Calculated properties

r²SCAN (VASP, unrelaxed, k points: 4) predicts that the phosphorus dopant replacing silicon at site 1 of atomic plane 3 (coordinated by 4 Si) at the interface between silicon and amorphous Ti₀.₃₃Si₀.₆₇, sample 3 has a segregation energy from the bulk of -0.43 eV and a shift of the electron barrier of -0.740 eV.

HSE06 (VASP, on relaxed structures, arrangements: 3) predicts that the Si⁰→Si²⁺→O migration step of Ge in the Si(110)/SiO₂ interface structure (entry 12 of model A, with Si–Si = 2.35 Å and ∠(Si–O–Si) = 137°) has an energy change in the hop of -0.02 eV.

HSE06 hybrid DFT predicts that the O-Si(IV)-O hopping route for hydrogen at the Si(001)/SiO₂ boundary strained to +1.0% (structure A, around site #20, 144° and 132° Si-O-Si angles) has a formation energy relative to the atom in crystalline Si of 0.04 eV.

LDA (CP2K, on a learned potential's structure) predicts that a (112̄1) GB in Ru with interstitial O at site 1 and with C and S substituting for Ru at the expanded and compressed sites, respectively has a specific resistance of 1.242 fΩ m².

HSE06 (VASP, on relaxed structures, arrangements: 3, test path: True) gives F migration along Ge–O–Si³⁺ (Ge on a Si³⁺ site) at the Si(110)/SiO₂ interface in charge state -1 (model D, across bridge 13, Si–O–Si angle 137°) a migration barrier of 1.80 eV.

r2SCAN meta-GGA predicts that the Mo Σ5(310) GB with Cl and S interstitials at sites 1 and 2, respectively has an excess volume of 2.38 Å and a specific resistance of 5.188 fΩ m².

r²SCAN (our DFT code, on a learned potential's structure) gives a Σ7(123) molybdenum grain boundary with oxygen segregated to both interstitial site 1 and interstitial site 3 a specific resistance of 1.535 fΩ m².

r²SCAN (VASP) gives oxygen adsorbed on Mo(110) after dosing 10 L O₂ at 300 K an adsorption energy of the last O atoms of -4.44 eV and a mean O adsorption energy of -4.30 eV.